Task: estimate the SCAN result for trigonal lanthanum silver cadmium phosphide (LaAgCdP2) (space group P3m1, trigonal).
Answer: volume per atom 22.4 Å3/atom